Compound; Symmetry; Case; Functional; Remark; Result
tetragonal (P42/nmc) HfO2 with Er on 6.25% of the cation sites and compensating vacancies on 1.56% of the O sites; -; stress-free, one quasi-random Hf30Er2O63 cell; r²SCAN; "not checked against measurements; the tetragonal cell is distorted, and is tetragonal only on average"; direction-averaged optical permittivity 4.66
gas-phase negative ion formation via e⁻ + GeHCl → GeCl⁻ + H; -; -; B2GP-PLYP-D3(BJ)//ωB97X-D3(BJ); not checked against measurements; 0 K thermochemical limit for the reaction 1.46 eV
GaAs; F-43m; coherent twin boundary on (111), a rotation twin; r²SCAN with an RPA correction; not checked against measurements; planar fault energy 20.9 mJ/m²
gas-phase reaction CH2CCHC(CH2)OH → CH2CCHCCH + H2O; -; -; transition-state theory on ωB97M(2)//PBE0-D3(BJ) with Lindemann falloff; the same calculation in ωB97M-V missed its lab check on main-group rates; lg(k/s⁻¹) at 300 °C in 100 Pa of N2 -14.0
reaction Ge2H6(g) + e⁻ → GeH3⁺(g) + GeH3(g) + 2e⁻; -; -; ωB97M-V//ωB97X-D3(BJ); not checked against measurements; 0 K thermochemical limit for the reaction 10.80 eV
Langmuir–Hinshelwood step SiCl(a) + H(a) → HCl(a) + Si(a) on the Si-terminated (011) face of IrSi (cell edges ordered b < a < c); -; -; harmonic transition-state theory on rev-vdW-DF2; this method missed its lab check on barriers; "log10 k_fwd (s⁻¹ per site, unit coverages) at 200 °C -2.0; log10 k_fwd (s⁻¹ per site, unit coverages) at 300 °C 0.7; log10 k_fwd (s⁻¹ per site, unit coverages) at 400 °C 2.5; log10 of the reverse rate constant in s⁻¹ at 300 °C, per site at unit coverages 9.8"
amorphous-phase InGaZnO4; -; "O atom (bonded to 1 In and 3 Ga; 2.30 Å from the defect) at an O vacancy holding one H (charge -1; as H on metal; the missing O was bonded to 2 Ga and 1 Zn; nearest metals Ga at 1.9 Å, Zn at 2.1 Å, Ga at 2.7 Å, Ga at 3.1 Å and Zn at 3.4 Å)"; HSE06 on r²SCAN geometries; "such values missed their lab check; a learned potential made the glass; it may ionize in a larger cell; metals trap two of the electrons, and in HSE06 such forms are almost never as stable as charge +1"; electric quadrupole coupling constant C_Q of the O-17 nucleus -2.70 MHz
wurtzite-type GaN with lanthanum substituted on 16.7% of the cation sites; -; (0001) film at +3% biaxial strain, one quasi-random Ga40La8N48 cell, single domain; r²SCAN+rVV10; this method missed its lab check; piezoelectric charge constant d33,f of a clamped film, perpendicular to the film plane 4.85 pm/V
otherwise H-terminated Si(110); -; reaction GeH3C4H9(g) → GeH2C4H9* + H* (dissociative adsorption) at two bonded surface atoms (bare Si and bare Si), 1.25 nm² cell; r²SCAN+rVV10; not checked against measurements; "adsorption energy of the reactant before it reacts (negative values mean binding) -0.68 eV; best-site reaction energy, separated reactants to product (best of the sites found) -2.69 eV"
the reaction Ta(CH3)3* → Ta(CH3)2* + CH3* on N-terminated ε-TaN(10-11); -; -; r²SCAN+rVV10//rev-vdW-DF2; the same calculation in rev-vdW-DF2 missed its lab check; Ea from the adsorbed reactant 0.16 eV
SiO2 (amorphous, 4.1 surface OH per nm²); -; "C atom (in C2F3O2; bonded to 2 O and C) of the adsorbed product of the step OH* + CF3COOH → O2CCF3* + H2O, coverage 0.69 per nm²"; r²SCAN on r²SCAN+rVV10 geometries; "one small patch, and a learned potential made the glass; the surface is metastable, as it has a lower form; the product may have lower forms"; ground-state QTAIM charge of C 1.74 e
substitutional Mn on Al sites at the (101)[010] symmetric tilt grain boundary of θ-phase CuAl2; -; one solute atom per 0.92 nm²; r²SCAN; "not checked against measurements; a lower structure of the clean boundary exists"; "Δ(2γ_int) per solute atom in the Rice-Wang model, solute at its most stable site on either fracture surface (negative = embrittling) 0.17 eV; solute-induced change in work of separation, with the solute at its most stable site on either fracture surface 0.03 J/m^2; free-surface segregation energy ΔE_seg^FS in CuAl2, relative to the solute on a substitutional bulk site, for the most stable site on either fracture surface (negative = segregation favored) 0.04 eV"
Ru; P63/mmc; solute In on the (0001) surface, unreconstructed, with the A step (close-packed, with a square microfacet), on the vicinal (01-19) surface with terraces 10.5 Å wide on average, between A and B steps in turn, one In per 8.1 Å of step; PBEsol; not checked against measurements; "step binding energy (most stable step site vs. most stable terrace site, positive if the step is favored) 0.31 eV; shift in step-edge energy per unit length for terrace-to-step transfer of indium -39 meV/Å; log10 of the step-to-terrace site occupancy ratio (most stable site of each, dilute Boltzmann estimate at 25 °C) 5.3; log10 of the step-to-terrace site occupancy ratio (most stable site of each, dilute Boltzmann estimate at 200 °C) 3.3; log10 of the step-to-terrace site occupancy ratio (most stable site of each, dilute Boltzmann estimate at 400 °C) 2.3"
monoclinic zirconium oxide; P21/c; point defect Zn_Zr, in the growth that favours it most, with chemical potentials relative to the elements of -2.18 eV for Zn and -9.04 eV for Zr; r²SCAN with HSE06 band edges; not checked against measurements; "E_form at the VBM (q = 0) 3.64 eV; E_form at the VBM (q = -2) 6.18 eV; defect formation energy with EF halfway between the VBM and CBM 0.98 eV"
non-crystalline In-Ga oxide of metal composition In:Ga = 2:1; -; "O atom (bonded to 2 In and 1 Ga; 3.35 Å from the defect) at an O vacancy holding one H (charge -1; as H on metal; the missing O was bonded to 3 In and 1 Ga; nearest metals In at 1.7 Å, Ga at 2.2 Å, In at 2.2 Å, Ga at 2.5 Å and Ga at 3.5 Å)"; r²SCAN; "such values missed their lab check; a learned potential made the glass; metals trap two of the electrons, and in HSE06 such forms are almost never as stable as charge +1"; "electric quadrupole coupling constant C_Q of the O-17 nucleus 4.61 MHz; asymmetry ηQ of the quadrupole coupling tensor 0.29"
the reactant complex of the gas-phase reaction WCl5 + SiH(OSiH3)3 → WHCl4 + SiCl(OSiH3)3; -; "doublet; second reactant: a molecular model of a hydride; surface modeled: silica"; r²SCAN-D4//ωB97X-D3(BJ); "not checked against measurements; strong spin-orbit coupling is left out"; ΔH_298 with respect to the isolated reactants -44.4 kJ/mol